DFT results

3R-stacked bilayer WS2 (AbA BcB), biaxial strain ε = -1%, site order: bottom to top, uppercase = anion by optB86b-vdW (remark: not checked against measurements) -> VBM energy with the top-side vacuum level set to zero -5.630 eV, CBM vs. vacuum (top surface) -4.123 eV
an antiparallel bilayer of ZrSe2 in AbC AcB stacking, at +4% biaxial strain, sites lettered from the bottom, anions in capitals by optB86b-vdW (remark: not checked against measurements) -> VBM energy with the top-side vacuum level set to zero -5.964 eV, CBM vs. vacuum (top surface) -5.195 eV
3R-stacked bilayer WSe2 (AbA BcB), biaxial strain ε = +2%, site order: bottom to top, uppercase = anion by optB86b-vdW (remark: not checked against measurements) -> VBM energy with the top-side vacuum level set to zero -5.108 eV, CBM vs. vacuum (top surface) -4.021 eV
a parallel bilayer of MoS2 in AbA BcB stacking, at -2% biaxial strain, sites lettered from the bottom, anions in capitals by HSE06 on r²SCAN+rVV10 geometries (remark: not checked against measurements) -> vacuum-aligned VBM at Γ (upper-side vacuum) -6.142 eV, fraction of the VBM state localized on layer 1 from the bottom 48 %, fraction of the VBM state localized on layer 2 from the bottom 52 %, conduction band edge Ec at 0.53 of the Γ–K distance from the zone center, relative to the vacuum level on the upper side -4.055 eV, fraction of the CBM probability density in layer 1 from the bottom 57 %, fraction of the CBM probability density in layer 2 from the bottom 43 %
van der Waals stack of 8 MoSe2 monolayers in AbA BcB CaC AbA BcB CaC AbA BcB registry, registry given bottom first, anions in caps by HSE06 on r²SCAN+rVV10 geometries (remark: not checked against measurements) -> vacuum-aligned VBM at Γ (upper-side vacuum) -5.502 eV, fraction of the VBM state localized on layer 1 from the bottom 0.00 %, fraction of the VBM state localized on layer 2 from the bottom 0.00 %, fraction of the VBM state localized on layer 3 from the bottom 0.00 %, fraction of the VBM state localized on layer 4 from the bottom 1 %, fraction of the VBM state localized on layer 5 from the bottom 9 %
a parallel bilayer of BN in Ab Bc stacking, at -1% biaxial strain, sites lettered from the bottom, anions in capitals by r²SCAN+rVV10 (remark: not checked against measurements) -> absolute K-point VBM position (referenced to the vacuum above) -5.935 eV, fraction of the VBM state localized on layer 1 from the bottom 100 %, fraction of the VBM state localized on layer 2 from the bottom 0.00 %, E_CBM at M w.r.t. the vacuum above the top surface -0.771 eV, fraction of the CBM probability density in layer 1 from the bottom 39 %, fraction of the CBM probability density in layer 2 from the bottom 61 %
4-layer stack of H-MoTe2 in AbA CaC AbA BcB stacking, registry given bottom first, anions in caps by rev-vdW-DF2 with spin-orbit coupling (remark: not checked against measurements) -> absolute K-point VBM position (referenced to the vacuum above) -4.956 eV, fraction of the VBM state localized on layer 1 from the bottom 0.00 %, fraction of the VBM state localized on layer 2 from the bottom 0.00 %, fraction of the VBM state localized on layer 3 from the bottom 2 %, fraction of the VBM state localized on layer 4 from the bottom 98 %, conduction band edge Ec at 0.60 of the Γ–K distance from the zone center, relative to the vacuum level on the upper side -4.207 eV
a bilayer of α-In2Se3 (fourfold side down) on α-In2Se3 (fourfold side up) in AcBbA CbBaC stacking, sites lettered from the bottom, anions in capitals by rev-vdW-DF2 (remark: not checked against measurements) -> VBM energy with the top-side vacuum level set to zero -6.473 eV, CBM vs. vacuum (top surface) -6.030 eV
stack of MoSe2, WSe2 and WSe2 (bottom to top) in AbA BaB CbC stacking, stacking listed bottom to top, anions in uppercase, layers strained to a common in-plane lattice constant by optB86b-vdW (remark: not checked against measurements) -> VBM energy with the top-side vacuum level set to zero -5.076 eV, CBM vs. vacuum (top surface) -3.982 eV
trilayer MoS2–WS2–WS2 stacked AbA–CaC–AcA from the bottom up, stacking listed bottom to top, anions in uppercase, layers strained to a common in-plane lattice constant by rev-vdW-DF2 with spin-orbit coupling (remark: not checked against measurements) -> vacuum-aligned VBM at Γ (upper-side vacuum) -5.439 eV, fraction of the VBM state localized on layer 1 from the bottom 19 %, fraction of the VBM state localized on layer 2 from the bottom 60 %, fraction of the VBM state localized on layer 3 from the bottom 21 %, conduction band edge Ec at 0.53 of the Γ–K distance from the zone center, relative to the vacuum level on the upper side -4.365 eV, fraction of the CBM probability density in layer 1 from the bottom 42 %
a parallel bilayer of CdBr2 on InSe in AbbA BcA stacking, sites lettered from the bottom, anions in capitals, strained to a common lattice by DFT (LDA) (remark: not checked against measurements) -> VBM energy with the top-side vacuum level set to zero -6.077 eV, CBM vs. vacuum (top surface) -4.478 eV